Relaxed structures from a DFT study of Al on In's site next to W on In's site in In2O3 (Ia-3)

They can include metastable forms, forms that only their symmetry keeps from distorting, and reference structures, such as a clean host or a free molecule. Many lattices were held, and may come from another functional. Learned potentials proposed many of the starting structures, and made any amorphous part.

A supercell with the defect (1 Al, 30 In, 48 O and 1 W atoms, charge +3), relaxed in r2SCAN:
80
Lattice="0 10.157 0 0 0 -10.157 -10.157 0 0" pbc="T T T"
In -2.531 2.2 -10.155
In -0.014 5.07 -10.132
O -3.644 3.745 -9.199
O -8.734 6.429 -9.2
O -1.42 8.818 -9.212
O -6.525 1.344 -9.11
O -0.944 1.399 -8.856
O -9.146 3.631 -8.755
O -6.413 4.104 -8.79
O -4.108 6.503 -8.825
O -6.065 8.74 -8.84
O -8.85 9.209 -8.75
O -3.762 0.982 -8.707
O -1.336 6.037 -8.72
In -5.074 2.575 -7.988
In -0.01 7.599 -7.972
In -7.907 5.119 -7.67
In -2.868 5.073 -7.627
In -7.318 10.117 -7.648
In -2.2 10.135 -7.636
In -0.042 2.515 -7.305
In -5.059 7.622 -7.299
O -1.292 4.088 -6.489
O -6.408 6.062 -6.489
O -3.763 9.211 -6.485
O -8.729 1.026 -6.423
O -4.118 3.622 -6.421
O -9.164 6.452 -6.41
O -0.937 8.723 -6.416
O -6.264 1.591 -6.195
O -3.627 6.416 -6.063
O -6.53 8.853 -6.064
O -1.39 1.319 -6.033
O -8.541 3.612 -5.935
In -2.553 2.85 -5.074
In -5.039 5.104 -5.099
In -0.043 5.121 -5.061
In -2.537 7.965 -5.084
In -10.137 10.116 -5.075
W -7.652 2.206 -5.04
In -7.621 7.309 -5.045
In -5.134 10.091 -5.014
O -6.653 3.561 -4.204
O -3.769 1.317 -4.117
O -1.43 6.445 -4.082
O -9.112 1.736 -4.015
O -8.604 9.022 -3.936
O -0.983 3.652 -3.738
O -3.79 4.08 -3.666
O -8.826 6.098 -3.651
O -6.063 6.422 -3.733
O -4.119 8.708 -3.73
O -1.322 9.214 -3.657
O -6.715 0.951 -3.645
In -5.076 2.507 -2.846
In -10.156 7.66 -2.837
In -7.321 5.136 -2.48
In -2.205 5.083 -2.532
In -2.889 10.137 -2.525
Al -7.869 10.019 -2.437
In -10.149 2.556 -2.202
In -5.086 7.61 -2.195
O -1.311 0.987 -1.468
O -6.47 9.272 -1.54
O -6.076 3.672 -1.419
O -8.822 4.083 -1.392
O -3.738 6.045 -1.439
O -9.075 8.816 -1.408
O -8.587 1.231 -1.296
O -4.106 1.414 -1.325
O -0.949 6.52 -1.323
O -1.414 3.738 -0.968
O -6.497 6.456 -0.964
O -3.687 8.815 -0.967
In -7.615 2.827 -0.051
In -10.148 10.14 -0.072
In -5.06 5.086 -0.019
In -2.543 7.273 -0.002
In -7.625 7.976 -0.013
In -5.09 10.154 -0.003

A supercell with the defect (1 Al, 30 In, 48 O and 1 W atoms, charge +3), relaxed in HSE06:
80
Lattice="0 10.157 0 0 0 -10.157 -10.157 0 0" pbc="T T T"
In -0.015 5.075 -10.13
O -3.64 3.751 -9.198
O -8.732 6.432 -9.194
O -1.424 8.82 -9.202
O -6.525 1.349 -9.103
O -0.953 1.398 -8.856
O -6.408 4.104 -8.802
O -4.099 6.507 -8.828
O -6.07 8.747 -8.84
O -8.852 9.203 -8.753
O -3.763 0.991 -8.706
O -9.139 3.634 -8.746
O -1.331 6.044 -8.719
In -5.07 2.583 -7.996
In -0.009 7.599 -7.969
In -7.901 5.122 -7.677
In -2.861 5.074 -7.63
In -7.324 10.116 -7.649
In -2.206 10.135 -7.634
In -0.042 2.508 -7.307
In -5.058 7.624 -7.304
O -1.286 4.08 -6.485
O -6.401 6.063 -6.494
O -3.765 9.203 -6.482
O -8.736 1.018 -6.421
O -4.112 3.619 -6.426
O -9.156 6.437 -6.407
O -0.942 8.718 -6.415
O -6.28 1.576 -6.189
O -3.621 6.413 -6.073
O -6.532 8.849 -6.067
O -1.391 1.316 -6.04
O -8.529 3.593 -5.928
In -2.552 2.846 -5.075
In -5.029 5.106 -5.106
In -0.051 5.127 -5.057
In -2.537 7.963 -5.084
In -10.139 10.11 -5.079
W -7.651 2.203 -5.04
In -7.617 7.301 -5.047
In -5.136 10.086 -5.01
O -6.648 3.54 -4.211
O -3.771 1.314 -4.109
O -1.433 6.444 -4.076
O -9.096 1.73 -4.016
O -8.613 9.014 -3.935
O -0.985 3.653 -3.737
O -3.789 4.075 -3.674
O -6.069 6.408 -3.737
O -4.118 8.704 -3.731
O -1.323 9.209 -3.66
O -6.703 0.948 -3.641
O -8.828 6.101 -3.649
In -5.074 2.507 -2.846
In 0 7.662 -2.836
In -7.324 5.141 -2.474
In -2.207 5.084 -2.53
In -2.888 10.139 -2.526
Al -7.873 10.024 -2.433
In -10.148 2.562 -2.2
In -5.089 7.612 -2.198
O -1.31 0.994 -1.47
O -6.477 9.271 -1.529
O -6.078 3.681 -1.427
O -8.821 4.085 -1.381
O -3.739 6.054 -1.442
O -9.085 8.82 -1.401
O -8.596 1.24 -1.288
O -4.103 1.415 -1.323
O -0.957 6.524 -1.321
O -1.411 3.742 -0.972
O -6.497 6.463 -0.971
O -3.692 8.82 -0.976
In -10.155 10.14 -0.069
In -5.089 0.001 -0.002
In -2.529 2.204 -0.001
In -7.612 2.833 -0.05
In -5.056 5.093 -0.023
In -2.544 7.282 -0.004
In -7.627 7.981 -0.014

A supercell with the defect (1 Al, 30 In, 48 O and 1 W atoms, charge +3), relaxed in PBEsol:
80
Lattice="0 10.157 0 0 0 -10.157 -10.157 0 0" pbc="T T T"
In -0.015 5.07 -10.131
O -3.646 3.745 -9.197
O -8.735 6.43 -9.199
O -1.419 8.817 -9.21
O -6.523 1.345 -9.107
O -0.949 1.394 -8.855
O -6.415 4.102 -8.795
O -4.105 6.501 -8.824
O -6.067 8.743 -8.837
O -8.85 9.205 -8.755
O -3.761 0.986 -8.708
O -9.143 3.632 -8.75
O -1.337 6.039 -8.722
In -5.075 2.577 -7.989
In -0.009 7.599 -7.975
In -7.908 5.12 -7.67
In -2.869 5.072 -7.627
In -7.32 10.117 -7.649
In -2.2 10.134 -7.637
In -0.042 2.511 -7.304
In -5.059 7.623 -7.298
O -1.294 4.082 -6.486
O -6.408 6.064 -6.485
O -3.763 9.209 -6.482
O -8.729 1.026 -6.422
O -4.118 3.624 -6.421
O -9.161 6.448 -6.412
O -0.941 8.723 -6.419
O -6.265 1.591 -6.196
O -3.628 6.416 -6.066
O -6.528 8.852 -6.067
O -1.387 1.317 -6.035
O -8.543 3.613 -5.928
In -2.551 2.85 -5.074
In -5.038 5.105 -5.098
In -0.043 5.121 -5.062
In -2.537 7.966 -5.084
In -10.135 10.111 -5.078
W -7.65 2.207 -5.04
In -7.621 7.307 -5.046
In -5.135 10.092 -5.013
O -6.646 3.563 -4.205
O -3.766 1.318 -4.114
O -1.429 6.444 -4.082
O -9.104 1.722 -4.005
O -8.607 9.013 -3.942
O -0.979 3.652 -3.738
O -3.787 4.078 -3.668
O -8.827 6.097 -3.653
O -6.067 6.422 -3.733
O -4.118 8.709 -3.73
O -1.322 9.211 -3.66
O -6.705 0.95 -3.644
In -5.076 2.506 -2.848
In 0.001 7.658 -2.84
In -7.32 5.137 -2.48
In -2.204 5.083 -2.532
In -2.89 10.137 -2.525
Al -7.871 10.029 -2.444
In -10.148 2.558 -2.2
In -5.089 7.613 -2.193
O -1.313 0.99 -1.468
O -6.471 9.272 -1.531
O -6.078 3.676 -1.421
O -8.821 4.085 -1.385
O -3.739 6.049 -1.44
O -9.079 8.822 -1.412
O -8.593 1.238 -1.286
O -4.106 1.411 -1.326
O -0.953 6.517 -1.325
O -1.412 3.737 -0.971
O -6.496 6.457 -0.965
O -3.688 8.815 -0.97
In -10.15 10.142 -0.072
In -2.531 2.199 0.001
In -7.615 2.83 -0.049
In -5.059 5.088 -0.021
In -2.543 7.274 -0.003
In -7.626 7.98 -0.016
In -5.09 10.154 -0.002

A supercell with the defect (1 Al, 30 In, 48 O and 1 W atoms, charge +3), relaxed in RPBE:
80
Lattice="0 10.157 0 0 0 -10.157 -10.157 0 0" pbc="T T T"
In -2.534 2.193 -10.155
In -0.016 5.065 -10.13
O -3.637 3.744 -9.197
O -8.726 6.425 -9.206
O -1.426 8.823 -9.219
O -6.535 1.336 -9.112
O -0.941 1.402 -8.866
O -9.145 3.619 -8.762
O -6.412 4.1 -8.782
O -4.111 6.507 -8.828
O -6.064 8.727 -8.843
O -3.769 0.978 -8.693
O -1.332 6.032 -8.71
O -8.859 9.213 -8.746
In -5.078 2.57 -7.981
In -0.009 7.6 -7.978
In -7.908 5.121 -7.67
In -7.319 10.115 -7.65
In -2.872 5.068 -7.625
In -2.198 10.131 -7.637
In -0.044 2.509 -7.306
In -5.059 7.62 -7.294
O -1.289 4.085 -6.499
O -6.404 6.06 -6.489
O -3.771 9.217 -6.491
O -8.729 1.033 -6.431
O -4.123 3.612 -6.409
O -9.163 6.465 -6.408
O -0.932 8.712 -6.412
O -6.25 1.61 -6.193
O -3.616 6.41 -6.06
O -6.541 8.86 -6.064
O -1.395 1.308 -6.031
O -8.538 3.631 -5.938
In -2.552 2.847 -5.072
In -5.038 5.105 -5.091
In -0.046 5.124 -5.066
In -2.536 7.97 -5.085
In -10.127 10.111 -5.076
W -7.65 2.22 -5.042
In -7.625 7.313 -5.042
In -5.139 10.094 -5.013
O -6.662 3.586 -4.199
O -3.754 1.309 -4.118
O -1.442 6.439 -4.083
O -9.109 1.734 -4.008
O -8.582 9.031 -3.942
O -0.977 3.642 -3.747
O -3.796 4.076 -3.651
O -6.065 6.437 -3.735
O -4.122 8.698 -3.736
O -1.312 9.217 -3.65
O -6.698 0.962 -3.631
O -8.835 6.094 -3.645
In -5.084 2.495 -2.848
In -0.001 7.658 -2.839
In -7.32 5.135 -2.481
In -2.206 5.079 -2.532
In -2.892 10.135 -2.527
Al -7.863 10.031 -2.447
In -10.149 2.555 -2.202
In -5.091 7.613 -2.19
O -1.307 0.984 -1.484
O -6.462 9.282 -1.55
O -6.077 3.664 -1.412
O -8.829 4.087 -1.4
O -3.745 6.044 -1.449
O -9.073 8.817 -1.416
O -8.575 1.23 -1.295
O -4.111 1.418 -1.318
O -0.947 6.526 -1.317
O -1.425 3.739 -0.968
O -6.504 6.45 -0.957
O -3.677 8.819 -0.964
In -7.62 2.823 -0.051
In -10.145 10.144 -0.08
In -5.06 5.079 -0.02
In -2.544 7.269 -0.001
In -7.627 7.98 -0.018
In -5.091 10.152 0
